Calculated properties

Cr2CuCoO8 (C2/m, monoclinic) was studied in WC (remark: doubtful: it includes the strain energy of another functional's geometry), where its ΔH_mix relative to CuCrO4 (Cmcm) and CoCrO4 (Cmcm) equals -44.20 meV per atom.